First-principles data

Compound; Functional; Remark; Result
Fe on Mo's site beside a vacancy of S in free-standing monolayer 2H-MoS2; HSE06 hybrid DFT; a charge is only barely stable; "stable charge state at midgap Fermi level 0.00 e; largest stable q (signed) 1 e; smallest stable q (signed) -2 e"
B_Se in free-standing monolayer 1T-PtSe2; HSE06 hybrid DFT; -; "stable charge state at midgap Fermi level -1 e; largest stable q (signed) 1 e; smallest stable q (signed) -1 e"
V_Zr in free-standing monolayer 1T-ZrSe2; HSE06 hybrid DFT; -; "stable charge state at midgap Fermi level 0.00 e; largest stable q (signed) 0.00 e; smallest stable q (signed) -2 e"
an adatom of S on free-standing monolayer 2H-MoSe2; HSE06 hybrid DFT; -; "stable charge state at midgap Fermi level 0.00 e; sole thermodynamically stable charge 0.00 e"